First-principles data

Q: What does r2SCAN+rVV10 give for a T-phase (P42/nmc) ZrO2 (112) film with 8 layers of metal ions and vacuum on both sides (Miller indices referred to a 3.6 × 3.6 × 5.2 Å cell, clean surface) (remark: not checked against measurements; it may have no barrier to the lower form; only metastable; the k-mesh can miss a band edge)?
A: The electron affinity from the bulk CBM, averaged over both surfaces is 1.67 eV.

Task: estimate the LAK on r2SCAN geometries result for a Zn atom (neighbours O at 1.90, 1.95, 2.03 and 2.13 Å; nearest metal Zn at 2.71 Å; 2.55 Å from the defect) at interstitial H (charge +1; as a hydroxyl; nearest metals Zn at 2.5 Å, Zn at 2.5 Å, Zn at 2.6 Å, Zn at 2.6 Å and Zn at 2.6 Å) in a-InZnO (In:Zn = 1:3) (remark: such values missed their lab check; a learned potential made the glass; includes a lasting rearrangement of the glass).
Answer: ⁶⁷Zn C_Q -27.5 MHz and electric field gradient asymmetry parameter 0.87

Q: What does r2SCAN give for the W-F pair (W on Cu's site and F on Cu's site) in Cu in Fm-3m (108-site supercell, 4.11 Å apart, on lattice sites 3.57 Å apart, sharing no host neighbours) (remark: this method missed its lab check on indium's pairs in Cu and Ag)?
A: The E_bind (> 0 attractive, < 0 repulsive) is -0.014 eV.

Q: What does r2SCAN with HSE06 band edges give for Pb on Sn's site in Zn2SnO4 in P4122 (in the growth that favours it most, with chemical potentials relative to the elements of -1.48 eV for Pb and -3.41 eV for Sn) (remark: not converged with the cell's size; not checked against measurements)?
A: The formation energy E_f of the defect with charge -1 for a Fermi level at the top of the valence band is 4.42 eV.

Q: What does ωB97M-V/SMD//B3LYP-D4 give for the aqueous cleavage of the Si-C bond of Si(OH)3-CH2SiH3 (a cluster model of SiC or SiCO) by two HF (microsolvated by 3 additional H2O, c(preassociated etchant) = 1 mol/L, associative path) (remark: this method missed its lab check)?
A: The Gibbs free energy barrier at 25 °C (largest rise from the reactants or any preceding minimum) is 164.6 kJ/mol and the log10 of the pseudo-first-order Eyring rate constant per bond in s⁻¹ at 25 °C and 1 mol/L preassociated etchant is -16.0.

Q: What does PBEsol (partly with r2SCAN force constants) + T-matrix and Boltzmann transport give for Na on B's site in BN in F-43m (charge +1, 3 unpaired electrons, no free-carrier scattering) (remark: the same calculation in r2SCAN missed its lab check on dopants that give free carriers; the defect's scattering is probably a little low; leaves out scattering by the defect's spin or reorientation; from a small supercell, whose images affect the defect strongly)?
A: The phonon thermal conductivity at 300 K and a defect density of 1 × 10¹⁷ cm⁻³ is 864 W/m·K, the κph (T = 300 K, n_def = 1 × 10¹⁸ cm⁻³) is 830 W/m·K, the phonon contribution to the thermal conductivity at 300 K with 1 × 10¹⁹ defects per cm³ is 673 W/m·K, the κL at 300 K with 1 × 10²⁰ defects/cm³ is 336 W/m·K and the 300 K lattice thermal conductivity at a defect density of 1E21 cm-3 is 98.2 W/m·K.

Q: What does PBEsol give for Yb-doped wurtzite GaN with Yb on 33.3% of cation sites (σ = 0, single SQS configuration, Ga32Yb16N48) (remark: not checked against measurements)?
A: The a-axis lattice parameter is 3.372 Å and the c lattice parameter is 5.270 Å.

Q: What does HSE06 give for a C-site vacancy in 4H-silicon carbide (quasi-cubic C site, spin moment 1 μB in charge state -1 and 0 μB in charge state -2) (remark: one charge is never the lowest (negative U); this level is far from its measurements; such values missed their lab check)?
A: The PL band width W(0 K) for hole capture by the -2 state is 0.35 eV.

Task: estimate the r2SCAN-D4//ωB97X-D3(BJ) result for the gas-phase dissociative ionization e⁻ + SiCl3(OH) → SiCl2(OH) + Cl⁺ + 2 e⁻ (remark: not checked against measurements).
Answer: 0 K thermochemical threshold energy 17.69 eV

Task: estimate the r2SCAN result for a Ga atom (neighbours O at 1.82, 1.84 and 1.96 Å; H at 1.72 and 1.76 Å; nearest metal Zn at 2.89 Å; 1.66 Å from the defect) at an O vacancy holding two H (charge 0; as two H on metals; the missing O was bonded to 2 In, 1 Ga and 1 Zn; nearest metals Ga at 1.7 Å, Zn at 2.0 Å, In at 2.2 Å, In at 2.6 Å and Zn at 3.3 Å) in melt-quenched amorphous InGaZnO4 (quench rate 3 K/ps) (remark: not checked against measurements; a learned potential made the glass; with the core hole its sign may differ).
Answer: initial-state Ga 1s core-level binding energy shift relative to the Ga average in the defect-free film 0.11 eV and Ga 1s binding energy shift without final-state effects, relative to the same atom in the absence of the defect 0.30 eV

Q: What does PBEsol + dilute-defect thermodynamics give for interstitial Cu in CuAl in C2/m (in an open site, not as a dumbbell, lowest such form found, cell with β = 125°) (remark: not checked against measurements)?
A: The effective defect formation energy E_f,eff from the local Arrhenius slope of concentration at 300 °C, stoichiometric compound is 0.54 eV, the effective formation energy at 300 °C with 0.2 at.% excess Al is 0.83 eV and the effective formation energy at 300 °C with 0.2 at.% excess Cu is 0.34 eV.

Task: estimate the r2SCAN result for Nb on Ag's site in Ag in Fm-3m (remark: the same calculation in PBEsol missed its lab check).
Answer: defect relaxation volume 2.2 Å3, slope of the defect formation energy versus biaxial strain in the (111) plane (tensile positive) -15 meV/% and dE_f/dε (uniaxial stress ∥ [100], tensile ε > 0) -2 meV/%

Task: estimate the RPBE result for B at the Cu(111)/bcc Ta(110) coincidence interface (1 solute per 0.78 nm², 14:10 surface unit cell match, twist angle 10.2°, Ta strain 3.1% and -2.7%) (remark: the same calculation in r2SCAN missed its lab check; an idealized interface, with no sites tried inside the Ta; the conductor would break within itself first).
Answer: solute-induced change in the work of separation per solute atom in the Rice-Wang model, solute on the Cu side after fracture (negative = embrittling) 1.64 eV

Q: What does r2SCAN+rVV10 give for a single Mo adatom on one pseudomorphic layer of Ru grown on Rh(111) (remark: this method missed its lab check on metal adatoms; the slab's magnetism may be an artefact; the added element's arrangement is assumed)?
A: The adatom binding energy relative to the free atom (negative = bound) is -5.468 eV.

Q: What does r2SCAN give for self-localized holes in the peroxide configuration (q = +2) in an amorphous In-Ga-O network with 3 In to every 1 Ga (residing within a few Å of an O atom with states at the top of the valence band, original first shell: In at 2.02, 2.05 and 2.10 Å) (remark: a learned potential made the glass; not checked against measurements, and a related check on crystals missed; a single hole may be bound too weakly; one site in one model)?
A: The U_eff is -0.25 eV.

Q: What does r2SCAN give for As on Ge's site next to a vacancy of O in rutile GeO2 in P42/mnm (in its lowest form at each charge) (remark: not checked against measurements)?
A: The lowest eigenvalue of the elastic dipole tensor in charge state -1, with the Fermi level at the VBM (positive for lattice expansion) is 8.4 eV, the intermediate principal value of the elastic dipole tensor (positive = expansive) for charge state -1, Fermi level at the VBM is 10.9 eV and the P_max(q = -1, EF = E_VBM), largest eigenvalue of the elastic dipole tensor (positive = expansion) is 12.4 eV.

Q: What does CCSD(T)//ωB97X-D3(BJ) give for the ionizing electron–Bi(SH)2 collision producing Bi(SH) + SH⁺ + 2e in the gas phase (remark: not checked against measurements)?
A: The 0 K thermochemical threshold energy is 12.24 eV.

Task: estimate the LC-ωPBE-D3(BJ)/SMD//B3LYP-D4 result for Ge-H scission by F⁻(aq) (SiGe model cluster: GeH(SiH3)2-H) (3 additional explicit water molecules, 1 M etchant, direct pathway without adduct formation) (remark: this method missed its lab check; ωB97M-V's barriers for Ge and SiGe are far above those from measured etch rates).
Answer: Gibbs free energy barrier at 25 °C (largest rise from the reactants or any preceding minimum) 193.7 kJ/mol and log10(k_Eyring/s⁻¹) per bond at 25 °C with 1 mol/L etchant -21.1

Task: estimate the r2SCAN+rVV10 result for the reaction W(CO)6 → W(CO)5* + CO* (dissociative adsorption) on clean Mo(110) (lateral cell area of 1.12 nm²) (remark: not checked against measurements).
Answer: ΔE_ads before reaction (negative if bound) -5.32 eV, reaction energy with the separated reactants as the zero of energy, to the product -5.76 eV and energy of reaction from isolated reactants to product, at the best site identified -6.40 eV

Task: estimate the LAK + Boltzmann transport with a constant mean free path result for Ca2Ag7 in Cmcm (geometry optimized at the r²SCAN level, axis convention b < a < c) (remark: not checked against measurements).
Answer: orbital contribution to the transverse MR ratio (3-axis avg., B·λ = 100 T·nm) 6.5 %, orbital contribution to the transverse MR ratio (3-axis avg., B·λ = 1000 T·nm) 99 %, orbital Δρ∥/ρ0 averaged over three axes at Bℓ = 100 T·nm 3.1 % and orbital Δρ∥/ρ0 averaged over three axes at Bℓ = 1000 T·nm 40 %

Task: estimate the r2SCAN result for Y2Ni2In in Cmmm (crystal structure from r2SCAN, cell edges c, a, b in order of increasing length).
Answer: average Fermi velocity 5.60 ×10⁵ m/s

Q: What does scalar-relativistic MP2 give for an isolated pair of neutral I and Cs atoms (lowest electronic state found, relative to the separate atoms) (remark: not checked against measurements)?
A: The E_int at R = 1.4 Å is 86.04 eV, the E_int at R = 1.5 Å is 62.06 eV, the E_int at R = 1.6 Å is 44.74 eV, the E_int at R = 1.8 Å is 23.64 eV, the E_int at R = 2 Å is 11.54 eV and the E_int at R = 2.2 Å is 4.495 eV.

Q: What does harmonic transition-state theory on rev-vdW-DF2 give for the reaction Ru(cymene)(tmm)* → Ru(cyclo[C(CH(CH3)2)CHCHC(CH2)CHCH])(tmm)* + H* on Ru(0001) precovered with 5.0 H per nm² (1.59 nm² cell, cymene: p-cymene, tmm: trimethylenemethane) (remark: this method missed its lab check on clean surfaces' barriers; the search may have missed a lower arrangement of the layer; any barrier to entering the layer is left out; may be too fast, as any rise to the separated fragments isn't counted)?
A: The log10(sr) at 300 °C, with sr the reactive sticking coefficient without blocking by the layer is 0.0.

Task: estimate the r2SCAN on r2SCAN+rVV10 geometries result for intact adsorbed Ti(OMe)4 on bare NiAl(110) (coverage 1.08 per nm²).
Answer: work function after adsorption 3.40 eV

Task: estimate the PBEsol on r2SCAN geometries result for Ag substituting for N in HfN (hafnium nitride) in Fm-3m (remark: not checked against measurements).
Answer: solution energy of Ag relative to bulk Ag and N2 8.70 eV

Task: estimate the DD-PBE0 on r2SCAN geometries result for a single interstitial Cu atom in a-Al2SiO5 (+2 charge state, Fermi level at the middle of the gap, averaged over supercells using the most stable site in each) (remark: not checked against measurements; a learned potential made the glass).
Answer: solution energy referenced to the isolated Cu atom -1.69 eV

Task: estimate the PBE0-D3(BJ)//ωB97X-D3(BJ) result for the gas-phase dissociation SbMe2(SMe) → SbMe2 + SMe (remark: not checked against measurements).
Answer: bond dissociation energy at 0 K 2.52 eV

Q: What does transition-state theory on HSE06-D3(BJ)//r2SCAN+rVV10 give for the reaction C4H10O3P* + H2 → BuPO3H2 + H* at a full inhibitor layer of butylphosphonic acid (bound by BuPO3H2 + OH* → PC4H10O3* + H2O; 4.7 per nm²) on amorphous Ta2O5 with 4.7 OH/nm² (lateral cell area 1.27 nm², under 10 Pa of gas) (remark: r2SCAN+rVV10 missed its lab check on layers' densities and losses; one patch of a glass that a learned potential made; the loss may only thin the layer; the reference surface relaxed to a lower form; the slab has a lower form)?
A: The log10 of the net turnover frequency in s⁻¹ at 150 °C, neglecting competing reactions is -19.8, the log10 of the net turnover frequency in s⁻¹ at 250 °C, neglecting competing reactions is -13.9, the log10 of the net turnover frequency in s⁻¹ at 350 °C, neglecting competing reactions is -9.9 and the log10 of the net turnover frequency in s⁻¹ at 450 °C, neglecting competing reactions is -7.0.

Q: What does transition-state theory on r2SCAN+rVV10 give for the reaction H* + H* → H2(g) (recombinative desorption) at the two atoms of one dimer (Ge-H and Ge-H) on H-covered Si(001)-2×1, with its top three layers of Ge (2.36 nm² cell) (remark: this method missed its lab check on barriers; a higher saddle may lie on the way; other bonds change too; the surface rearranged as it relaxed)?
A: The log10 of the rate constant in s⁻¹ at 400 °C is -2.5, the log10 of the rate constant in s⁻¹ at 600 °C is 1.2, the log10 of the rate constant in s⁻¹ at 800 °C is 3.6 and the log10 of the rate constant in s⁻¹ at 1000 °C is 5.2.

Q: What does r2SCAN give for wurtzite AlN with Mg on 12.5% of the cation sites and Hf on 12.5% of the cation sites, with the dopants filling whole columns along c (stress-free, Al36Mg6Hf6N48 cell, single domain) (remark: not checked against measurements)?
A: The C11 is 338 GPa, the C12 is 142 GPa, the C13 is 114 GPa, the C33 is 289 GPa and the C44 is 110 GPa.

Task: estimate the CCSD(T)//ωB97X-D3(BJ) result for the gas-phase dissociative ionization e⁻ + HfEtCl → HfCl + C2H5⁺ + 2 e⁻ (remark: not checked against measurements; the spin-orbit correction may lower a closed shell slightly too much).
Answer: 0 K thermochemical threshold energy 11.02 eV

Task: estimate the RPBE ΔSCF on r2SCAN+rVV10 geometries result for a Hf atom (bonded to 4 F, and to W of the surface) of intact adsorbed HfF4 on clean W(110) (surface concentration Γ = 0.88 nm⁻²) (remark: not checked against measurements; less sure for a transition metal in a compound).
Answer: Hf 4f7/2 BE shift from Hf with 4 bonded F neighbors in HfF4 vapor (WF of the adsorbate-free surface added) -4.54 eV